Calculated properties

ωB97X-D3(BJ) run on the gas-phase protolysis PtF6 + PH3 → Pt(PH2)F5 + HF (remark: a species has a lower, rearranged form; a species is a high-lying triplet, not what would really form) finished: Pt-P distance (new bond in the first product) = 2.29 Å, Pt-P Mayer bond order (new bond in the first product) = 0.82, Hirshfeld charge on the Pt in the first product = 0.81 e